tetragonal In2SnS [I-42d], (001) biaxial strain, ε = +0.75% by r²SCAN -> ε_⊥ (normal to the (001) plane) -0.867 %